DFT results

| Formula | Space group | Functional | Result |
|---|---|---|---|
| PaSnN | P4/nmm | r2SCAN | J<sub>s</sub> 0.15 T; P(E<sub>F</sub>) 77 % |
| Sc12TiAl3 | P4/mmm | r2SCAN | J<sub>s</sub> 0.098 T; P(E<sub>F</sub>) 71 % |
| potassium calcium plutonium bromide (KCa<sub>2</sub>PuBr<sub>8</sub>) | P2/m | r²SCAN+rVV10 | J<sub>s</sub> 0.14 T |
| AgKRbF4 | Cmcm | r2SCAN | J<sub>s</sub> 0.089 T; P(E<sub>F</sub>) -58 % |
| BaLa<sub>2</sub>Ni<sub>9</sub> intermetallic | R-3m | r2SCAN | J<sub>s</sub> 0.098 T; P(E<sub>F</sub>) -33 % |
| Ag<sub>2</sub>FeTeO<sub>6</sub> | P2<sub>1</sub>/c | r²SCAN+U | J<sub>s</sub> 0.10 T; P(E<sub>F</sub>) -100 % |
| Na2ScPuSe4 | P2/m | r²SCAN+rVV10 | J<sub>s</sub> 0.30 T |
| barium strontium plutonium nitride (BaSrPuN<sub>3</sub>) | C2/c | r2SCAN | J<sub>s</sub> 0.30 T |